Simulation summary

## Fe$_{9}$Li$_{10}$O$_{19}$ (C2/m)
r2SCAN+U results
largest atom-resolved magnetic moment: 3.95 μB
saturation magnetic polarisation J$_{s}$: 0.00 T
energy of the lowest non-ferromagnetic order relative to the ferromagnetic state: -137 meV per magnetic atom

## Ta2Nb2BeB3 (Pmm2)
r2SCAN results
net spin moment: 0.0 μB per atom

## TcMoCl$_{7}$ (C2/m)
r2SCAN+U results
density: 3.10 g/cm3
formation energy with respect to competing phases: 2 meV atom⁻¹

## BiMnO3 (Pc)
r2SCAN+U+rVV10 results
density: 8.31 g/cm3
DOS at E$_{F}$: 0.12 per eV per atom
lab value: BiMnO3 (perovskite): density = 8.43 g/cm³ (from unit-cell volume)

## S$_{2}$F$_{14}$As$_{2}$ (P1)
r2SCAN+D4 results
volume per atom: 15 Å³/atom

## Rb2LiVO4 (Cmc21)
r2SCAN results
electronic part of the relative permittivity at the r²SCAN level: 2.77

## Cr$_{2}$Zr$_{5}$H$_{13}$ (I-4m2)
r2SCAN results
net spin moment: 0.0 μB per atom

## PbBa$_{3}$S (R-3c)
PBE results
formation energy from the elements: -1.1 eV atom⁻¹

## TaRbF$_{6}$ (P4$_{2}$/mcm)
r2SCAN results
density: 4.28 g/cm3
formation energy with respect to competing phases: 10 meV atom⁻¹
E$_{coh}$: 5.26 eV atom⁻¹

## MnSr$_{4}$O$_{5}$ (Pmmm)
r2SCAN results
formation energy from the elements: -2.8 eV atom⁻¹

## Ir$_{5}$OsBaP$_{2}$ (P4/mmm)
r2SCAN results
volume per atom: 17 Å³/atom

## WInO$_{3}$F$_{3}$ (R3)
HSE06 results
calculated bandgap: 5.6 eV